Task: estimate the r2SCAN result for Heusler Co2MnGe (+1% biaxial strain in the (111) plane).
Answer: DOS within ~0.2 eV of E_F 0.333 states/eV per atom, average electron speed at the Fermi level 5.263 10⁵ m/s, spin polarization near the Fermi level 73.23 %, highest spin magnetic moment among all atomic sites 3.278 Bohr magnetons, E(ε) − E(0) 3.015 meV/atom and mean in-plane normal stress in the tension-positive convention 4.287 GPa
Experimentally, unstrained Co2MnGe (Fm-3m) has an ordered moment of 3.61 μB (for Mn, spin moment, neutron scattering).

Task: estimate the rev-vdW-DF2 result for Sb2Te3 (space group R-3m) (+0.75% biaxial strain in the (10-10) plane).
Answer: DOS within ~0.2 eV of E_F 0.261 states/eV per atom, E(ε) − E(0) 0.466 meV/atom and mean in-plane normal stress in the tension-positive convention 0.382 GPa

Q: What does PBEsol give for ordered Zr2Te2.5S0.5 (space group C2/m) (remark: doubtful)?
A: The DOS within ~0.2 eV of E_F is 0.355 states/eV per atom.

Q: What does r²SCAN-L give for Al6CuAgCo2 (space group P3m1) (at 6 GPa)?
A: The DOS within ~0.2 eV of E_F is 0.349 states/eV per atom.

Task: estimate the AM05 result for Pb2Ba3Ge2 (space group Immm).
Answer: DOS within ~0.2 eV of E_F 0.630 states/eV per atom

Q: What does mBEEF give for Bi2NiSc (space group P4/nmm) (at 1.5 GPa)?
A: The DOS within ~0.2 eV of E_F is 0.568 states/eV per atom.

Q: What does r2SCAN give for Ni3Au2AgPb2 (space group Amm2) (remark: doubtful: the average over energy may be far from the value at the Fermi level itself, and can even change the other way)?
A: The DOS within ~0.2 eV of E_F is 0.548 states/eV per atom.

Q: What does PBEsol give for Re2WV2 (space group R-3m)?
A: The DOS within ~0.2 eV of E_F is 0.548 states/eV per atom, the shear modulus (VRH average) is 149.1 GPa, the Hill-averaged Young's modulus is 385.2 GPa, the second-order elastic constant C11 is 496.3 GPa, the second-order elastic constant C12 is 208.5 GPa and the second-order elastic constant C13 is 213.6 GPa.

Q: What does PBEsol give for Hf2S (space group P63/mmc)?
A: The DOS within ~0.2 eV of E_F is 0.448 states/eV per atom.

Task: estimate the r2SCAN result for beta1-Ni3Si (+1% biaxial strain in the (110) plane).
Answer: DOS within ~0.2 eV of E_F 0.558 states/eV per atom, average electron speed at the Fermi level 1.555 10⁵ m/s, E(ε) − E(0) 2.944 meV/atom and mean in-plane normal stress in the tension-positive convention 4.465 GPa

Task: estimate the MS-B86bl result for Re5Si (space group Cmmm).
Answer: DOS within ~0.2 eV of E_F 0.992 states/eV per atom

Task: estimate the PBEsol result for Ta3Ni4 (space group I4/mmm) (-2% uniaxial strain along [100]).
Answer: DOS within ~0.2 eV of E_F 0.523 states/eV per atom, E(ε) − E(0) 2.731 meV/atom and uniaxial stress σ (positive in tension) -2.993 GPa